{"formula": "GeCrTe₃", "case": "neutral Cr monovacancy (V_Cr) in a sheet, relative to the pure elements, supercell of 30 atoms", "xc": "DFT-LDA", "remark": "doubtful: it includes the strain energy of another functional's geometry", "E_form [eV]": 1.57}
{"formula": "Al2AsP", "sg": "P3m1", "case": "neutral Al vacancy (next to 1 As and 3 P), 32-atom cell, from the pure elements", "xc": "PET-OMat-S (machine-learned potential)", "E_form [eV]": 4.53}
{"formula": "Bi2SbTe3", "sg": "P3m1", "case": "neutral Te-on-Sb antisite (3-fold site), 36-atom cell, from the pure elements", "xc": "revPBE+D3(BJ)", "remark": "doubtful: it includes the strain energy of another functional's geometry", "E_form [eV]": 0.05}
{"formula": "GaInAlPSb₂", "sg": "#4", "case": "neutral Ga monovacancy (V_Ga), relative to the pure elements, supercell of 24 atoms", "xc": "DFT (PBEsol)", "remark": "doubtful", "E_form [eV]": 2.00}
{"formula": "Al₃GaB₂N₆", "sg": "#8", "case": "neutral Ga on the B site (Ga_B) (site 1 of 2), relative to the pure elements, supercell of 36 atoms", "xc": "DFT-LDA", "remark": "doubtful: it includes the strain energy of another functional's geometry", "E_form [eV]": 0.78}
{"formula": "Ge₂SiC", "sg": "#8", "case": "neutral C monovacancy (V_C) (site 1 of 2), relative to the pure elements, supercell of 32 atoms", "xc": "DFT (PBEsol)", "E_form [eV]": 0.45}
{"formula": "C₂Si", "sg": "#156", "case": "neutral Si on the C site (Si_C) (site 3 of 4), Si-rich limit, 24-atom supercell under -1.2% (0001) biaxial strain ({111} of the parent cubic lattice)", "xc": "PET-MAD-S 1.6 (machine-learned potential)", "E_form [eV]": 6.59}
{"formula": "TiHf", "sg": "#8", "case": "neutral Ti monovacancy (V_Ti) (site 3 of 3), Hf-rich limit, 36-atom supercell", "xc": "DFT (PBEsol)", "E_form [eV]": 2.11}
{"formula": "BiVO4", "sg": "Pbcn", "case": "neutral Bi-on-V antisite, 48-atom cell, from the pure elements", "xc": "DFT (PBE)", "E_form [eV]": 6.93}
{"formula": "AlGaScN₃", "sg": "#156", "case": "neutral Ga on the Sc site (Ga_Sc), relative to the pure elements, supercell of 24 atoms", "xc": "PET-OMat-S (machine-learned potential)", "E_form [eV]": 3.71}
{"formula": "HfTe3", "case": "neutral Te vacancy (next to 4 Hf) in a sheet, 32-atom cell, Hf-rich", "xc": "DFT (r2SCAN)", "remark": "doubtful: it includes the strain energy of another functional's geometry", "E_form [eV]": 0.93}
{"formula": "Si₂GeN₄", "sg": "#11", "case": "neutral Si on the Ge site (Si_Ge), relative to the pure elements, supercell of 42 atoms", "xc": "DFT-LDA", "remark": "doubtful: it includes the strain energy of another functional's geometry", "E_form [eV]": -2.22}
{"formula": "ZnO", "sg": "#136", "case": "neutral Cu at an interstitial site (Cuᵢ), relative to the pure elements, supercell of 32 atoms", "xc": "r²SCAN+D3(BJ)-ATM", "remark": "doubtful: it includes the strain energy of another functional's geometry", "E_form [eV]": 2.65}
{"formula": "CuPt-ordered AlGaAs₂", "case": "neutral Ga monovacancy (V_Ga), relative to the pure elements, supercell of 28 atoms", "xc": "PET-OMat-S (machine-learned potential)", "E_form [eV]": 3.39}
{"formula": "TiNb₂Ta₂C₅", "sg": "#8", "case": "neutral C monovacancy (V_C) (site 4 of 5), relative to the pure elements, supercell of 30 atoms", "xc": "PET-OMat-S (machine-learned potential)", "E_form [eV]": 0.18}
{"formula": "AuGaGeSe4", "sg": "I-4", "case": "neutral Ge-on-Se antisite, 35-atom cell, from the pure elements", "xc": "PET-OMat-S (machine-learned potential)", "E_form [eV]": 1.55}
{"formula": "HfZr2CN2", "sg": "P3m1", "case": "neutral C vacancy, 24-atom cell, from the pure elements", "xc": "DFT (PBEsol)", "E_form [eV]": 1.74}
{"formula": "HfTaNbN3", "sg": "P21/m", "case": "neutral Nb vacancy, 24-atom cell, from the pure elements", "xc": "DFT (PBEsol)", "E_form [eV]": 0.97}
{"formula": "Sn₂Ti₂S₇Se", "sg": "#156", "case": "neutral Sn on the Ti site (Sn_Ti) (next to 6 S), relative to the pure elements, supercell of 36 atoms", "xc": "MACE-MPA-0+D3(BJ) (machine-learned potential)", "E_form [eV]": 2.65}
{"formula": "ReKO₄", "sg": "#15", "case": "neutral H at an interstitial site (Hᵢ), relative to the pure elements, supercell of 24 atoms", "xc": "DFT-LDA", "remark": "doubtful: it includes the strain energy of another functional's geometry", "E_form [eV]": 0.85}
{"formula": "GaAlO3", "sg": "R32", "case": "neutral O vacancy (site 1 of 2), 40-atom cell, from the pure elements", "xc": "DFT (PBEsol)", "E_form [eV]": 5.01}
{"formula": "AlInN₂", "sg": "#122", "case": "neutral Al monovacancy (V_Al), relative to the pure elements, supercell of 32 atoms", "xc": "DFT (PBEsol)", "remark": "doubtful: it includes the strain energy of another functional's geometry", "E_form [eV]": 9.40}
{"formula": "CuAl", "sg": "#123", "case": "neutral Cu monovacancy (V_Cu), Al-rich limit, 32-atom supercell", "xc": "DFT (r2SCAN)", "E_form [eV]": -0.15}
{"formula": "SnSi₃Ge₄", "sg": "#215", "case": "neutral Si interstitial (Siᵢ), relative to the pure elements, supercell of 32 atoms", "xc": "DFT (r2SCAN)", "E_form [eV]": 4.41}